DFT results

At the GGA-PBE level, a (11-20)-oriented surface of strontium lead fluoride (SrPbF4) (space group R-3m) (8.3 Å thick) shows an E_vac − E_VBM of 6.04 eV. According to GGA-PBE, a (11-20)-oriented surface of silver copper chloride (AgCuCl2) (space group P3m1) (3.9 Å thick) has an E_vac − E_VBM of 5.14 eV. At the HSE level, a sheet of Pt4SSe7 (remark: doubtful) shows an E_vac − E_VBM of 6.16 eV. According to optB88-vdW, an ultrathin sheet of molybdenum sulfide (MoS2) has an E_vac − E_VBM of 6.00 eV.